Crystal & Space group & Theory & Drude plasma energy ħω_p averaged over directions [eV] & Direction-averaged ρλ [10⁻¹⁶ Ω m²] & Polycrystalline Poisson's ratio ν (Hill average) & Longitudinal wave speed c$_{L}$ in a polycrystal [km s⁻¹] & Polycrystalline transverse sound velocity [km s⁻¹] & Elastic Debye temperature θ$_{D}$ [K] \\
\hline
Ca-In compound CaIn$_{3}$ & Pm-3m & PBEsol & 7.266 & 9.986 & 0.256 & 3.469 & 1.986 & 225.0 \\